DFT results

Q: What does DFT-HSE06 give for PbB2SnO6 in R-3 (+3% strain along [0001], no Poisson relaxation)?
A: The calculated band gap is 4.9 eV.

Q: What does PET-MAD-S 1.6 (machine-learned potential) give for Zn3Cu in I4/mmm?
A: The lowest optical phonon at the zone centre (negative if imaginary) is 133.1 cm⁻¹.

Q: What does r2SCAN+D3(BJ) give for ZrSnPtS6 in P3m1 (shear strain of +1.5% between the [1-100] and [0001] directions)?
A: The lowest optical phonon at the zone centre (negative if imaginary) is 22.46 cm⁻¹.

Q: What does r2SCAN50+SOC give for PbZn3SSe3 in Cm?
A: The calculated band gap is 3.7 eV.

Task: estimate the DFT (LDA) result for InB4P4Sb in I-4 (on the lattice of GaB4P4Sb).
Answer: calculated band gap 1.0 eV

Task: estimate the DFT-PBEsol result for Nb3Rh in Pm-3n (+2% biaxial strain in the (111) plane, other dimensions held).
Answer: density of states within about 0.2 eV of the Fermi level 0.788 states/eV per atom, energy relative to the unstrained cell 19.00 meV/atom and mean in-plane stress, positive in tension 8.745 GPa

Task: estimate the revTPSS result for L10 AuCu in P4/mmm.
Answer: calculated band gap 0.0 eV

Task: estimate the DFT-PBEsol result for In3Ga5P2As6 in R3m (under an applied pressure of 2 GPa) (remark: without LO-TO splitting).
Answer: highest zone-center phonon frequency 359 cm⁻¹

Task: estimate the PET-OMAD-S (machine-learned potential) result for LaAuGa6 in P4/mmm (under an applied pressure of 15 GPa).
Answer: lowest optical phonon at the zone centre (negative if imaginary) 20.95 cm⁻¹

Task: estimate the HSE12s result for LiYAl4 in P-3m1.
Answer: calculated band gap 0.0 eV

Q: What does MACE-MPA-0 (machine-learned potential) give for Cd2Be2S3Se in R3m (uniaxially strained by -1% along [1-100])?
A: The energy relative to the unstrained cell is 0.414 meV/atom and the uniaxial stress, positive in tension is -0.634 GPa.

Q: What does PET-OMAD-S+D3(BJ) (machine-learned potential) give for Li2MgTiSe4 in P2/m?
A: The volume is 18 Å³ per atom.

Task: estimate the r2SCAN+D3(BJ) result for PtO2 in P63mc.
Answer: lattice constant a 3.128 Å, lattice constant c 8.308 Å, density 10.71 g/cm³, mean distance to the nearest neighbour 2.034 Å, shortest distance from Pt to its first shell of neighbours 2.034 Å and longest distance from Pt to its first shell of neighbours 2.035 Å
In the lab, it shows a = 3.1, c = 8.32 Å (CdI2-type II, doubled c, X-ray powder diffraction). In the lab, PtO2 (P-3m1) shows a density of 10.2 g/cm³.

Q: What does r2SCAN+D4+SOC give for Hg3BiClI2 in Pm (remark: doubtful: the gap is so narrow that the bands may be crossed or inverted)?
A: The calculated smallest direct gap is 0.115 eV.

Q: What does DFT-r2SCAN give for NaCaScF6 in P3?
A: The lowest optical phonon at the zone centre (negative if imaginary) is 61.63 cm⁻¹, the mean electronic relative permittivity is 2.426, the long-wavelength refractive index (mean over directions) is 1.558 and the birefringence (extraordinary less ordinary index) is 0.035.

Q: What does r2SCAN+rVV10 give for Tl2SiSe3 in P-1?
A: The formation energy is -0.5 eV per atom.

Q: What does DFT-r2SCAN give for TaTiW8 in P-1?
A: The volume is 16 Å³ per atom.

Task: estimate the TM result for Hf4AlC2Te in P-6m2.
Answer: volume 17 Å³ per atom

Q: What does PET-MAD-S 1.6 (machine-learned potential) give for Rh2CuPb in Fm-3m?
A: The lowest optical phonon at the zone centre (negative if imaginary) is 140.3 cm⁻¹.

Q: What does SevenNet-l3i5 (machine-learned potential) give for Li2SnF6 in P-31m?
A: The volume is 11 Å³ per atom.

Q: What does DFT (LDA) give for TiPt2Se4Te2 in P-3m1?
A: The calculated band gap is 0.0 eV.

Q: What does DFT-r2SCAN give for Be2Zn3CdSe3STe2 in P1?
A: The static dielectric constant is 10.

Q: What does r2SCAN+D4 give for LiSb3O4Br2 in Amm2?
A: The hole mass (harmonic mean over directions) is 0.893 m_e.

Task: estimate the MACE-MPA-0 (machine-learned potential) result for MgRh2NiC in P4/mmm.
Answer: shear modulus (Hill average) 71.21 GPa, Young's modulus (Hill average) 187.5 GPa, elastic constant C11 306.6 GPa, elastic constant C12 120.0 GPa, elastic constant C13 100.9 GPa and elastic constant C33 279.3 GPa

Task: estimate the PET-OMat-S (machine-learned potential) result for Yb4Ag3PtSb4 in P-43m.
Answer: shear modulus (Hill average) 16.06 GPa, Young's modulus (Hill average) 44.43 GPa, highest zone-centre vibration of the computed cell 151.0 cm⁻¹, energy of mixing from YbPtSb and YbAgSb in the F-43m structure 2.114 meV/atom, Poisson's ratio (Hill average) 0.383 and longitudinal speed of sound in a polycrystal 2.990 km/s

Q: What does DFT (LDA) give for NaCdPO4 in I-4 ((100) biaxial strain, ε = +1.5%)?
A: The calculated band gap is 3.1 eV.

Task: estimate the DFT-PBEsol result for Ca3FeNb2O9 in P-3m1 (remark: doubtful).
Answer: net magnetic moment 0.3 μB per atom

Task: estimate the DFT-PBEsol result for Al3InAs4 in P-43m.
Answer: volume 24 Å³ per atom

Task: estimate the DFT-HSE06 result for AgCu in Pm-3m (on the lattice of PdCu) (remark: doubtful).
Answer: mean Fermi velocity 15.76 10⁵ m/s

Q: What does evGW0@r2SCAN give for Ba2BeN2 in I4/mmm (uniaxially strained by -0.75% along [100])?
A: The calculated smallest direct gap is 1.747 eV.

Q: What does DFT-PBEsol give for Ba4Hf3O10 in I4/mmm (shear strain of +2.25% between the [100] and [001] directions) (remark: without LO-TO splitting)?
A: The highest zone-center phonon frequency is 709 cm⁻¹.

Q: What does DFT-PBEsol give for SrCa2As2 in P-3m1 ((0001) biaxial strain, ε = -2.4%)?
A: The volume is 29 Å³ per atom.